Calculated properties

- Ti5Au (space group Cmmm): PET-MAD-S 1.6 (machine-learned potential) bulk elastic modulus 112 GPa
- PdO2 (space group R-3m): LDA+U (remark: doubtful: it relaxed to a cell whose proportions differ from the given one's by over 8%) Voigt–Reuss–Hill shear modulus 49.31 GPa, Hill-averaged Young's modulus 128.2 GPa, elastic stiffness constant C11 325.7 GPa, elastic stiffness constant C12 108.1 GPa, elastic stiffness constant C13 53.30 GPa, elastic stiffness constant C33 89.35 GPa
- Ba2SrZrAl2O9 (space group P-3m1): MACE-MPA-0 (machine-learned potential) Debye temperature from elastic constants 495.7 K
- FeSi (space group Pm-3m), biaxial ε∥ = +2%, (111) plane: GGA-PBEsol (remark: doubtful) mean Fermi velocity ⟨vF⟩ 1.556 10⁵ m/s
- ferroelectric LiTaO3 (space group R3c), -0.8% biaxial strain in the (10-10) plane: evGW0@r²SCAN calculated lowest direct band-gap energy E_dir 5.958 eV; vs measured: unstrained LiTaO3 (R3c): smallest direct gap 4.9 eV (298 K)
- In6BiSbTe4 (space group C2/m): PET-OMAD-S (machine-learned potential) cell volume per atom 28.8 A^3/atom
- Mg2In (space group P-62m): TPSS (remark: doubtful: it includes the strain energy of another functional's geometry) E_f -0.09 eV atom⁻¹
- Al3InS6 (space group Cm): HSE largest normal-mode wavenumber at the simulation cell's Brillouin-zone center 524.3 cm-1, energy of mixing ΔE_mix (reference states: In2S3 and Al2S3, both in space group I41md) -1.383 meV per atom
- ZnNiO2 (space group Pmmm): HSE bulk elastic modulus 200 GPa
- Ta2CrFe (space group Fm-3m), +3% (001) biaxial strain, out-of-plane dimension fixed: PET-OMat-S (machine-learned potential) (remark: without LO-TO splitting) maximum zone-center phonon frequency (no LO-TO splitting) 260 cm-1
- Ti4TaV3Mn2 (space group Amm2): r²SCAN DOS near EF (about ±0.4 eV) 1.305 states/eV per atom, largest normal-mode wavenumber at the simulation cell's Brillouin-zone center 320.7 cm-1
- Ag3Au3TaNbS8 (space group C222): AM05 cell volume per atom 25.9 A^3/atom
- CdTe (space group Cmc21): LAK calculated E_gap 1.37 eV; vs measured: CdTe (sphalerite, F-43m): band gap 1.5 eV (at Γ)
- InGaAlN3 (space group P3m1): GGA-PBEsol cell volume per atom 12.4 A^3/atom
- Mg2Hg2Se3Te (space group R3m), biaxial ε∥ = -2%, (11-20) plane: MACE-MPA-0 (machine-learned potential) lowest optical-branch frequency at the BZ center (negative for an imaginary mode) 19.32 cm-1
- AuIn (space group P-1): HSE (remark: doubtful: it includes the strain energy of another functional's geometry) E_f -0.20 eV atom⁻¹; vs measured: AuIn (phase not stated): formation enthalpy -10.8 kcal/mol, or -0.234 eV/atom (298.15 K)
- CaZnBiH (space group P3m1): GGA-PBEsol (remark: doubtful) total (electronic + ionic) dielectric constant 27.4
- Nb2V2CN3 (space group P3m1): GGA-PBEsol (remark: without LO-TO splitting) maximum zone-center phonon frequency (no LO-TO splitting) 679 cm-1
- VRh2Pt (space group Ama2): vdW-DF-cx (remark: doubtful: it includes the strain energy of another functional's geometry) E_f -0.45 eV atom⁻¹
- YAgSi (space group P63mc): HSE (remark: doubtful: it includes the strain energy of another functional's geometry) E_f -0.62 eV atom⁻¹
- MgVI4 (space group R-3m), +3.6% [11-20] uniaxial strain: HSE06+D3(BJ) (remark: without LO-TO splitting) maximum zone-center phonon frequency (no LO-TO splitting) 287 cm-1
- NaLiAg2Sr2S4 (space group Cm): LDA conduction-band effective mass 0.20 m_e
- ScKTe2 (space group R3m): mBEEF conduction-band effective mass 0.94 m_e
- Zn4SSe2Te (space group P4/mmm): r²SCAN DOS near EF (about ±0.2 eV) 0.182 states/eV per atom